DFT results

Task: estimate the r²SCAN result for CrFeGe2 (P21).
Answer: electrons per atom (filled shells, Cr 3d) 5.3, band centre from the Fermi level (filled shells, Cr 3d) -1.98 eV, electrons per atom (filled shells, Fe 3d) 6.8, band centre from the Fermi level (filled shells, Fe 3d) -2.53 eV, electrons per atom (filled shells, Ge 4s) 1.4 and band centre from the Fermi level (filled shells, Ge 4s) -9.18 eV

Q: What does r2SCAN+rVV10 give for Sn₂InTe₃ (Immm)?
A: The shear modulus is 21.6 GPa, the Young's modulus is 56.2 GPa, the Poisson ratio is 0.30, the density is 6.57 g/cm³, the hydrostatic bulk modulus is 46.2 GPa and the universal anisotropy index is 2.3.

Task: estimate the r2SCAN + SOC result for Ni₄V₃Si₄ (Immm).
Answer: magnetic anisotropy constant 0.082 MJ/m³ and magnetic anisotropy energy 0.023 meV per magnetic atom

Q: What does r²SCAN give for CuZr₂Mg (P4mm)?
A: The field gradient Vzz (Mg) is -0.64 ×10²¹ V/m², the field gradient's asymmetry (Mg) is 0.00, the quadrupole coupling size (Mg) is 3.10 MHz, the highest NQR line (Mg) is 0.930 MHz, the field gradient Vzz (Cu) is -1.22 ×10²¹ V/m² and the field gradient's asymmetry (Cu) is 0.00.

Q: What does r²SCAN give for Pd₄RuY₅ (P4/mmm)?
A: The permittivity at 633 nm (ε1) is -5.8 and the permittivity at 633 nm (ε2) is 11.

Q: What does HSE06 give for Pt₂Ag₂O₇ (Fd3̄m)?
A: The theoretical band gap is 0.00 eV.

Q: What does r²SCAN give for Au₃Ag₄Pt₂ (C2/m)?
A: The colour CIELAB (L*) is 82, the colour CIELAB (a*) is 0.00, the colour CIELAB (b*) is 7 and the colour CIELAB (C*) is 7.

Task: estimate the r2SCAN+rVV10 result for C₁₅H₁₃Br₂ClN₂O₃ (P1̄).
Answer: hole mass (at 20° from the normal to the ac plane) 2.3 m_e, hole mass (at 10° from a) 5.4 m_e and hole mass (at 6° from the normal to the ab plane) 33 m_e

Q: What does r²SCAN give for Co3Al (Cmcm)?
A: The site moments (Al) is -0.05 μB.

Q: What does r²SCAN give for LiEu₂CN₂I₃ (Fd3̄m)?
A: The bulk over shear modulus is 2.23, the longitudinal sound speed is 3.30 km/s, the transverse sound speed is 1.75 km/s, the mean sound speed is 1.96 km/s, the Debye temperature is 201 K and the minimum lattice thermal conductivity is 0.45 W/(m K).

Q: What does r2SCAN+rVV10 give for TlN₂H₆F (C2/c)?
A: The formation energy is -0.64 eV/atom.

Q: What does r²SCAN give for TiAl₁₀Ba₃O₂₀ (C2/m)?
A: The gap slope with pressure is 15.8 meV/GPa, the theoretical gap slope with log volume is -2.11 eV, the theoretical least direct gap slope with log volume is -1.88 eV and the hydrostatic bulk modulus is 133 GPa.

Task: estimate the r²SCAN result for AlAu₂Zr₃ (Fd3̄m).
Answer: interband ε2 (0.5 eV) 87, interband ε2 (0.75 eV) 56, interband ε2 (1 eV) 36, interband ε2 (1.25 eV) 31, interband ε2 (1.5 eV) 26 and interband ε2 (2 eV) 19

Task: estimate the r²SCAN result for Y5Ga2Si2 (Cmce).
Answer: states at the Fermi level per eV per atom of its element (Y 4d) 0.99, states at the Fermi level per eV per atom of its element (Ga 4s) 0.034, states at the Fermi level per eV per atom of its element (Ga 4p) 0.80 and states at the Fermi level per eV per atom of its element (Si 3p) 0.25

Q: What does r²SCAN give for In₄PtSr (Cmcm)?
A: The field gradient Vzz (Sr) is 4.71 ×10²¹ V/m², the field gradient's asymmetry (Sr) is 0.02, the quadrupole coupling size (Sr) is 34.7 MHz and the highest NQR line (Sr) is 5.79 MHz.

Task: estimate the r²SCAN result for In₂Au₅Pd (Pbam).
Answer: nearest neighbours (Pd–In) 2.86 Å, nearest neighbours (Au–In) 2.88 Å and nearest neighbours (Au–Au) 2.91 Å

Q: What does r²SCAN give for ordered SrAu₃In₀.₅Ga₀.₅ (C2/m)?
A: The mean Bader charge (Sr) is 1.50 e, the mean Bader charge (Au) is -0.67 e, the mean Bader charge (In) is 0.50 e and the mean Bader charge (Ga) is 0.54 e.

Task: estimate the r2SCAN+rVV10 result for Mg₂LaSb₂ (I4/mmm).
Answer: field gradient Vzz (La) 4.04 ×10²¹ V/m², field gradient's asymmetry (La) 0.00, quadrupole coupling size (La) 20.1 MHz, highest NQR line (La) 4.32 MHz, field gradient Vzz (Mg) 0.20 ×10²¹ V/m² and field gradient's asymmetry (Mg) 0.00

Task: estimate the r2SCAN+U result for MnAl2AsO8 (Cmmm).
Answer: formation energy -2.24 eV/atom

Task: estimate the r2SCAN+rVV10 result for CrCuTe₄ (P2/m).
Answer: bulk modulus 37 GPa

Q: What does r²SCAN give for NiAuSe4 (P2/m)?
A: The field gradient Vzz (Ni) is -1.12 ×10²¹ V/m², the field gradient's asymmetry (Ni) is 0.85, the quadrupole coupling size (Ni) is 4.39 MHz and the highest NQR line (Ni) is 2.45 MHz.

Q: What does HSE06 give for RhPoAt (C2/m)?
A: The theoretical least direct gap is 0.79 eV and the theoretical band gap with spin-orbit coupling is 0.00 eV.

Q: What does r2SCAN+rVV10 give for Sr2HgO2At2 (C2/m)?
A: The mean Bader charge (Sr) is 1.58 e, the mean Bader charge (Hg) is 0.74 e, the mean Bader charge (O) is -1.25 e and the mean Bader charge (At) is -0.70 e.

Q: What does r2SCAN+U give for α-cobalt(II) sulfate?
A: The bulk modulus is 82 GPa.